{"formula": "bare Cu(111) slab", "case": "reaction HfCl4 → HfCl3* + Cl* at a full inhibitor layer of 1-octanethiol (bound by OctSH → C8H17S* + ½ H2; 6.1 per nm²), 1.48 nm² cell, gas at 10 Pa", "xc": "transition-state theory on rev-vdW-DF2//r2SCAN+rVV10", "remark": "not checked against measurements; from a constrained structure, not a true saddle; the final products' energy is unknown; the inhibitors move aside, over an unknown barrier; with estimated vibrations", "log10 of net reaction events per site per second at 150 °C, disregarding competing reactions": -40.2, "log10 of net reaction events per site per second at 250 °C, disregarding competing reactions": -32.5, "log10 of net reaction events per site per second at 350 °C, disregarding competing reactions": -27.2}
{"formula": "amorphous HfO2 with 6.7 OH per nm²", "case": "reaction O-H* + Ru(EtCp)2 → O-Ru(EtCp)* + EtCpH (Ru(EtCp)2 = bis(ethylcyclopentadienyl)ruthenium) at a full inhibitor layer of acetylacetone (enol) (bound by Hacac + OH* → C5H7O2* + H2O; 3.3 per nm²), 1.19 nm² cell, gas at 10 Pa", "xc": "transition-state theory on optB88-vdW//r2SCAN+rVV10", "remark": "not checked against measurements; a higher saddle may lie on the way; a surface atom is drawn up, over an unknown barrier; an unconfirmed saddle; crowded by its periodic images; one patch of a glass that a learned potential made; with estimated vibrations", "log10 of net reaction events per site per second at 150 °C, disregarding competing reactions": -38.3, "log10 of net reaction events per site per second at 250 °C, disregarding competing reactions": -31.0, "log10 of net reaction events per site per second at 350 °C, disregarding competing reactions": -26.3}
{"formula": "methylated amorphous SiO2 (a model of SiOCH), with 2.8 Si-CH3 and 1.4 OH per nm²", "case": "reaction O-H* + Ru(cymene)(chd) → O-Ru(cymene)(chd·H)* (Ru(cymene)(chd) = (1,3-cyclohexadiene)(p-cymene)ruthenium) at a full inhibitor layer of (dimethylamino)trimethylsilane (bound by SiMe3(NMe2) + H* → SiC3H9* + C2H7N; 0.7 per nm²), 1.45 nm² cell, gas at 10 Pa", "xc": "transition-state theory on r2SCAN+rVV10", "remark": "not checked against measurements; from a constrained structure, not a true saddle; one patch of a glass that a learned potential made; the product can fall back, so it assumes a further step that takes 1 s; the slab may have a lower form; with estimated vibrations", "log10 of net reaction events per site per second at 150 °C, disregarding competing reactions": -14.5, "log10 of net reaction events per site per second at 250 °C, disregarding competing reactions": -13.5, "log10 of net reaction events per site per second at 350 °C, disregarding competing reactions": -13.9}
{"formula": "bare Mo(110)", "case": "reaction Mo(CO)6 → Mo(CO)5* + CO* at a full inhibitor layer of butylphosphonic acid (bound by BuPO3H2 → PC4H10O3* + ½ H2; 5.9 per nm²), less one molecule per cell,, 1.54 nm² cell, gas at 10 Pa", "xc": "transition-state theory on optB88-vdW//r2SCAN+rVV10", "remark": "not checked against measurements; from a constrained structure, not a true saddle; the final products' energy is unknown; the reference layer relaxed to a lower form; with estimated vibrations", "log10 of net reaction events per site per second at 150 °C, disregarding competing reactions": -82.9, "log10 of net reaction events per site per second at 250 °C, disregarding competing reactions": -67.8, "log10 of net reaction events per site per second at 350 °C, disregarding competing reactions": -57.5}
{"formula": "amorphous Si3N4 with 4.3×10¹⁴ cm⁻² NH2 and 4.3×10¹⁴ cm⁻² NH", "case": "reaction CoCp(CO)2 → CoC7H5O2* (in which the surface's Si-N bond parts; CoCp(CO)2 = dicarbonyl(cyclopentadienyl)cobalt), 1.16 nm² cell, gas at 10 Pa", "xc": "transition-state theory on rev-vdW-DF2//r2SCAN+rVV10", "remark": "this method missed its lab check on sticking probabilities; its edge-sharing tetrahedra may be unusually reactive; one patch of a glass that a learned potential made; the product can fall back, so it assumes a further step that takes 1 s; the slab has a lower form; with estimated vibrations", "log10 of net reaction events per site per second at 150 °C, disregarding competing reactions": -12.4, "log10 of net reaction events per site per second at 250 °C, disregarding competing reactions": -10.5, "log10 of net reaction events per site per second at 350 °C, disregarding competing reactions": -10.5, "log10 of net reaction events per site per second at 450 °C, disregarding competing reactions": -11.2}
{"formula": "clean (001) surface of C54-type TiSi2", "case": "reaction Si-[C3H9Si]* + Hf(NMe2)4 → Si-Hf(NMe2)3* + [C3H9Si]NMe2* (Hf(NMe2)4 = tetrakis(dimethylamido)hafnium) at a full inhibitor layer of (dimethylamino)trimethylsilane (bound by SiMe3(NMe2) → SiC3H9* + C2H6N*; 1.3 per nm²), 1.57 nm² cell, gas at 10 Pa", "xc": "transition-state theory on rev-vdW-DF2//r2SCAN+rVV10", "remark": "not checked against measurements; other bonds change too; the slab has a lower form; with estimated vibrations", "log10 of net reaction events per site per second at 150 °C, disregarding competing reactions": -24.6, "log10 of net reaction events per site per second at 250 °C, disregarding competing reactions": -21.3, "log10 of net reaction events per site per second at 350 °C, disregarding competing reactions": -19.0}
{"formula": "a-Al2O3 with an OH site density of 7.2 sites/nm²", "case": "reaction Mo(cht)(CO)3 → Mo(cht)(CO)2* + CO (Mo(cht)(CO)3 = tricarbonyl(cycloheptatriene)molybdenum) at a full inhibitor layer of acetylacetone (enol) (bound by Hacac + OH* → C5H7O2* + H2O; 3.6 per nm²), 1.11 nm² cell, gas at 10 Pa", "xc": "transition-state theory on r2SCAN+rVV10", "remark": "not checked against measurements; a surface atom is drawn up, over an unknown barrier; an unconfirmed saddle; one patch of a glass that a learned potential made; the slab has a lower form; with estimated vibrations", "log10 of net reaction events per site per second at 150 °C, disregarding competing reactions": -27.1, "log10 of net reaction events per site per second at 250 °C, disregarding competing reactions": -22.3, "log10 of net reaction events per site per second at 350 °C, disregarding competing reactions": -19.1}
{"formula": "bare W(110)", "case": "reaction [C6H5N]H* + Hf(MeCp)2Me(OMe) → [C6H5N]Hf(MeCp)2(OMe)* + CH4 (Hf(MeCp)2Me(OMe) = methoxo(methyl)bis(methylcyclopentadienyl)hafnium) at a full inhibitor layer of aniline (bound by aniline → C6H6N* + ½ H2; 2.0 per nm²), 1.48 nm² cell, gas at 10 Pa", "xc": "transition-state theory on optB88-vdW//r2SCAN+rVV10", "remark": "not checked against measurements; a spectator ligand has slipped on or left its metal; with estimated vibrations", "log10 of net reaction events per site per second at 150 °C, disregarding competing reactions": -4.4, "log10 of net reaction events per site per second at 250 °C, disregarding competing reactions": -4.4, "log10 of net reaction events per site per second at 350 °C, disregarding competing reactions": -4.3}
{"formula": "bare Ru(0001)", "case": "reaction Hf(NMe2)4 → C8H23HfN4* + H* (by C-H scission; Hf(NMe2)4 = tetrakis(dimethylamido)hafnium) at a full inhibitor layer of butanoic acid (bound by nPrCOOH → C4H7O2* + ½ H2; 6.3 per nm²), 1.57 nm² cell, gas at 10 Pa", "xc": "transition-state theory on r2SCAN+rVV10", "remark": "not checked against measurements; from a constrained structure, not a true saddle; the final products' energy is unknown; the inhibitors move aside, over an unknown barrier; with estimated vibrations", "log10 of net reaction events per site per second at 150 °C, disregarding competing reactions": -84.8, "log10 of net reaction events per site per second at 250 °C, disregarding competing reactions": -69.9, "log10 of net reaction events per site per second at 350 °C, disregarding competing reactions": -59.7}